Computed values

1. In2CO(11-20) surface in P3m1, film 7.4 angstroms in thickness: revPBE+D3(BJ) (remark: doubtful: the gap is so narrow that the bands may be crossed or inverted) computed smallest direct gap 0.139 eV